First-principles data

amorphous HfO₂ surface with an OH density of 6.7 nm⁻², reaction [C4H4N]* + HfCl4 → Cl* + [C4H4N]HfCl3 at a full inhibitor layer of pyrrole (bound by pyrrole + OH* → C4H4N* + H2O; 3.3 per nm²), less one molecule per cell,, 1.19 nm² cell / ωB97M-V//r2SCAN+rVV10 (remark: not checked against measurements; one patch of a glass that a learned potential made; the separated products may be too high) / E(separated products) − E(separated reactants): -0.22 eV
bare W(110) surface, reaction MoCl5 → MoCl4* + Cl* at a full inhibitor layer of 2,2,6,6-tetramethyl-3,5-heptanedione (enol) (bound by Hthd → C11H19O2* + ½ H2; 1.3 per nm²), 1.48 nm² cell / rev-vdW-DF2//r2SCAN+rVV10 (remark: not checked against measurements; other bonds change too) / reaction energy with the products still adsorbed, referenced to the separated reactants: -4.50 eV